DFT results

Ni3In2Sn (space group R32); r²SCAN+rVV10 (remark: doubtful); energy of mixing from NiSn and NiIn in the P63/mmc structure: -6.216 meV/atom
Ni6InSn5 (space group R32); r²SCAN (remark: doubtful); energy of mixing from NiSn and NiIn in the P63/mmc structure: -7.079 meV/atom